| compound | space group | case | theory | remark | mean nearest-neighbour distance [Å] | slab thickness d between the centres of the outermost atoms [Å] | shortest nearest-neighbor distance [Å] |
|---|---|---|---|---|---|---|---|
| GeSb2Se2Te2 | R-3m | (10-11)-oriented surface, t_film = 7.1 Å | r²SCAN | - | 2.631 | 6.966 | 2.456 |
| tetragonal BaFe2As2 | I4/mmm | (100)-oriented surface, t_film = 7.9 Å | GGA-PBE | doubtful | 2.492 | 5.696 | 2.249 |
| Fe3CoNi2 | C2/m | (010)-oriented surface, t_film = 3.6 Å | GGA-PBE | - | 2.417 | 1.776 | 2.403 |
| Sb2SeTe2 | Pm | (010)-oriented surface, t_film = 10.5 Å | GGA-PBE | - | 2.800 | 8.709 | 2.591 |